| crystal | space group | system | method | remark | net magnetic moment μ [Bohr magnetons per atom] |
|---|---|---|---|---|---|
| Ce₂O₂S | P3̄m1, #164 | - | PBEsol+SOC | - | 0.38 |
| iron aluminum silicide (Fe₅Al₄Si) | P4/mmm, #123 | +3% biaxial strain in the (110) plane | optB86b-vdW | - | 0.25 |
| cubic CaFeO₃ | Pm3̄m, #221 | on the lattice of SrFeO3 | HSE12 | - | 0.80 |
| MnAgAu2S4 | I-42m | - | WC | - | 0.25 |
| PdNi₂Al intermetallic | P4/mmm, #123 | at 5 GPa | LDA | - | 0.03 |
| molybdenum manganese iridium silicide (MoMnIrSi) | Imm2, #44 | - | r2SCAN | doubtful | 0.52 |
| Mn₂NiPt₉ intermetallic | P3̄m1, #164 | - | LDA | - | 0.76 |
| iron cobalt germanide (Fe₃Co₄Ge) | P4/mmm, #123 | at 8 GPa | HLE17 | - | 1.89 |